DFT results

formula & system & method & remark & result \\
\hline
amorphous indium-gallium oxide (1:1 In:Ga) & O atom (bonded to 2 In and 2 Ga at 1.90 to 2.31 Å), quenched, defect-free, sample ID 7 & r²SCAN with semicore states & such values missed their lab check; a learned potential made the glass & oxygen-17 quadrupolar coupling C_Q 2.95 MHz \\
amorphous indium-gallium oxide (1:5 In:Ga) & O atom (of a hydroxyl; neighbours Ga at 1.85 Å (which has 4 O), In at 2.12 Å (6 O); H at 1.019 Å; 1.02 Å from the defect) at interstitial H (charge +1; as a hydroxyl; nearest metals Ga at 2.4 Å, Ga at 2.5 Å, In at 2.5 Å, Ga at 2.7 Å and Ga at 3.3 Å) & LAK on r²SCAN geometries & such values missed their lab check; a learned potential made the glass & oxygen-17 quadrupolar coupling C_Q 6.10 MHz; quadrupole asymmetry parameter η 0.37 \\
a-In–Ga–Zn–O with cation ratio In:Ga:Zn = 4:1:1 & O atom (bonded to 2 In and 1 Ga at 1.85 to 2.49 Å), quenched, defect-free, sample ID 7 & LAK on r²SCAN geometries & such values missed their lab check; a learned potential made the glass & oxygen-17 quadrupolar coupling C_Q 3.79 MHz \\
a-In–Ga–Zn–O with cation ratio In:Ga:Zn = 1:3:6 & O atom (bonded to 4 Zn; 3.91 Å from the defect) at interstitial H (charge -1; as H on metal; nearest metals Zn at 1.7 Å, Ga at 1.7 Å, Zn at 2.5 Å, Zn at 2.9 Å and Zn at 3.1 Å) & r²SCAN & such values missed their lab check; a learned potential made the glass; usually not the lowest form at this charge & oxygen-17 quadrupolar coupling C_Q 2.40 MHz; quadrupole asymmetry parameter η 0.65 \\
amorphous indium-gallium oxide (3:1 In:Ga) & O atom (bonded to 3 In and 1 Ga at 1.96 to 2.44 Å), quenched, defect-free, sample ID 7 & LAK on r²SCAN geometries & such values missed their lab check; a learned potential made the glass & oxygen-17 quadrupolar coupling C_Q -3.13 MHz \\
amorphous gallium-zinc oxide (5:1 Ga:Zn) & O atom (bonded to 3 Ga; 3.33 Å from the defect) at interstitial H (charge -1; as a hydroxyl; nearest metals Ga at 2.4 Å, Zn at 2.5 Å, Zn at 2.5 Å, Ga at 2.6 Å and Ga at 2.7 Å) & HSE06 on r²SCAN geometries & such values missed their lab check; a learned potential made the glass; metals trap two of the electrons; includes a lasting rearrangement of the glass & oxygen-17 quadrupolar coupling C_Q 6.67 MHz \\
a-In–Ga–Zn–O with cation ratio In:Ga:Zn = 2:1:2 & O atom (bonded to 1 In and 2 Zn; 2.90 Å from the defect) at interstitial H (charge -1; as a hydroxyl; nearest metals In at 2.7 Å, Zn at 2.7 Å, Zn at 2.7 Å, Ga at 2.9 Å and Zn at 3.0 Å) & LAK on r²SCAN geometries & such values missed their lab check; a learned potential made the glass; metals trap two of the electrons, and in HSE06 such forms are almost never as stable as charge +1; includes a lasting rearrangement of the glass & oxygen-17 quadrupolar coupling C_Q 5.30 MHz \\
amorphous gallium-zinc oxide (2:1 Ga:Zn) & O atom (bonded to 2 Ga and 1 Zn; 2.58 Å from the defect) at an O vacancy with one H 2.8 Å away (charge -1; as H on metal; the missing O was bonded to 2 Ga and 1 Zn; the metals nearest to the vacant site are Ga at 1.5 Å, Ga at 1.5 Å, Zn at 2.6 Å, Ga at 3.5 Å and Zn at 3.5 Å) & r²SCAN & such values missed their lab check; a learned potential made the glass; metals trap two of the electrons & oxygen-17 quadrupolar coupling C_Q 5.59 MHz; quadrupole asymmetry parameter η 0.66 \\
Ga2O3 in the amorphous phase & O atom (bonded to 3 Ga; 3.21 Å from the defect) at an O vacancy (charge +2; the missing O was bonded to 3 Ga; nearest metals Ga at 1.4 Å, Ga at 2.0 Å, Ga at 2.3 Å, Ga at 2.7 Å and Ga at 3.3 Å) & HSE06 on r²SCAN geometries & such values missed their lab check; a learned potential made the glass & oxygen-17 quadrupolar coupling C_Q 4.98 MHz \\
a-In–Ga–Zn–O with cation ratio In:Ga:Zn = 3:2:1 & O atom (bonded to 2 Ga and 1 Zn at 1.85 to 2.12 Å), quenched, defect-free, sample ID 3 & LAK on r²SCAN geometries & such values missed their lab check; a learned potential made the glass; the sign means little, as η is near 1 & oxygen-17 quadrupolar coupling C_Q -4.92 MHz \\
amorphous indium-gallium oxide (1:2 In:Ga) & O atom (bonded to 2 In and 1 Ga at 1.84 to 2.16 Å), quenched, defect-free, sample ID 7 & r²SCAN with semicore states & such values missed their lab check; a learned potential made the glass & oxygen-17 quadrupolar coupling C_Q 5.75 MHz \\
amorphous indium-zinc oxide (2:1 In:Zn) & O atom (bonded to 4 In; 3.56 Å from the defect) at an O vacancy (charge +2; the missing O was bonded to 3 In; nearest metals In at 2.0 Å, In at 2.0 Å, In at 2.2 Å, In at 3.4 Å and In at 3.4 Å) & HSE06 on r²SCAN geometries & such values missed their lab check; a learned potential made the glass; the sign means little, as η is near 1 & oxygen-17 quadrupolar coupling C_Q 1.65 MHz \\
InGaZnO4 (amorphous, low density, 5.53 g/cm³) & O atom (bonded to 1 In, 1 Ga and 2 Zn; 2.70 Å from the defect) at an O vacancy holding one H (charge -1; as H on metal; the missing O was bonded to 3 In and 1 Zn; nearest metals Zn at 2.1 Å, In at 2.3 Å, In at 2.5 Å, In at 2.5 Å and In at 2.8 Å) & r²SCAN & such values missed their lab check; a learned potential made the glass; it may ionize in a larger cell; metals trap two of the electrons, and in HSE06 such forms are almost never as stable as charge +1 & oxygen-17 quadrupolar coupling C_Q 2.21 MHz; quadrupole asymmetry parameter η 0.33 \\
amorphous indium-gallium oxide (2:1 In:Ga) & O atom (bonded to 2 In and 1 Ga; 2.38 Å from the defect) at interstitial H (charge -1; as a hydroxyl; nearest metals Ga at 2.4 Å, In at 2.7 Å, In at 2.8 Å, Ga at 2.8 Å and In at 3.0 Å) & r²SCAN & such values missed their lab check; a learned potential made the glass; it may ionize in a larger cell; metals trap two of the electrons, and in HSE06 such forms are almost never as stable as charge +1 & oxygen-17 quadrupolar coupling C_Q 3.90 MHz; quadrupole asymmetry parameter η 0.27 \\
a-In–Ga–Zn–O with cation ratio In:Ga:Zn = 1:3:2 & O atom (bonded to 1 Ga and 3 Zn at 1.88 to 2.23 Å), quenched, defect-free, sample ID 6 & LAK on r²SCAN geometries & such values missed their lab check; a learned potential made the glass & oxygen-17 quadrupolar coupling C_Q 3.50 MHz \\
amorphous In-Zn oxide (In:Zn = 5:1) & O atom (bonded to 4 In and 1 Zn; 3.97 Å from the defect) at interstitial H (charge +1; as a hydroxyl; nearest metals In at 2.6 Å, In at 2.6 Å, In at 2.6 Å, In at 2.8 Å and Zn at 2.8 Å) & LAK on r²SCAN geometries & such values missed their lab check; a learned potential made the glass; includes a lasting rearrangement of the glass & oxygen-17 quadrupolar coupling C_Q 1.35 MHz \\